compound  space group  case  method  remark  result
cubic InAl3As4  P-43m, no. 215  Si at the As position (Si_As), atomically ordered alloy  DD-RSH-CAM  not converged with the cell's size; this method missed its lab check on levels  emission width at 300 K (electron capture at charge 0) 0.30 eV
rutile MgF2  P42/mnm  Br on F's site  HSE06  -  emission width at 300 K (electron capture at charge +1) 0.76 eV
cubic Zn4SeS3  P-43m, no. 215  Y at the Zn position (Y_Zn), atomically ordered alloy  DD-RSH-CAM  a charge may not be stable; this method missed its lab check on levels  emission width at 300 K (hole capture at charge 0) 0.48 eV
MgAl2O4 spinel  Fd-3m, no. 227  Sr at the Al position (Sr_Al)  DD-RSH-CAM  a lower state may be missing; this method missed its lab check on levels  emission width at 300 K (electron capture at charge 0) 0.79 eV
InAlP2  P-4m2  Cr on In's site  HSE06  this method missed its lab check on levels  emission width at 300 K (electron capture at charge 0) 0.27 eV
tetragonal perovskite BaTiO3  -  Ir at the Ti position (Ir_Ti)  DD-RSH-CAM  the perfect host is probably unstable at 0 K; a charge may not be stable  emission width at 300 K (electron capture at charge 0) 0.69 eV
cubic InAl3P4  P-43m, no. 215  Ag at the In position (Ag_In), atomically ordered alloy  HSE06  -  emission width at 300 K (electron capture at charge -1) 0.26 eV
2H-MoSe2  P6_3/mmc, no. 194  Au at the Mo position (Au_Mo)  HSE06  -  emission width at 300 K (electron capture at charge 0) 0.22 eV
cubic MgZn7Se8  F-43m, no. 216  Ag at the Zn position (Ag_Zn), ordered compound, not a random alloy, Wyckoff site 4b, 4 × Se at d_avg = 2.47 Å  HSE06  -  emission width at 300 K (electron capture at charge 0) 0.22 eV
YAG (Y3Al5O12)  Ia-3d, no. 230  Ce at the Al position (Ce_Al), Wyckoff 16a site, 6-fold coordinated by O, mean neighbour distance 1.92 Å  HSE06  not checked against measurements  emission width at 300 K (hole capture at charge 0) 0.75 eV
c-BAs  -  Au at the B position (Au_B)  DD-RSH-CAM  -  emission width at 300 K (hole capture at charge -1) 0.21 eV
rhombohedral YOF  R-3m, no. 166  Fe at the Y position (Fe_Y)  HSE06  this method missed its lab check on levels  emission width at 300 K (hole capture at charge -1) 0.75 eV
MgZnSe2  P-4m2  Zr on Mg's site, an ordered alloy  DD-RSH-CAM  -  emission width at 300 K (hole capture at charge +1) 0.36 eV
monoclinic ScAl7N8  Cm, no. 8  Sr at the Sc position (Sr_Sc), atomically ordered alloy  DD-RSH-CAM  this method missed its lab check on levels  emission width at 300 K (electron capture at charge 0) 0.65 eV